DFT results

At the r2SCAN meta-GGA level, Ba2MgIn (space group Imm2) shows a mean Bader basin volume (Ba) of 35.1 Å³, a mean Bader basin volume (Mg) of 31.9 Å³ and a mean Bader basin volume (In) of 53.6 Å³.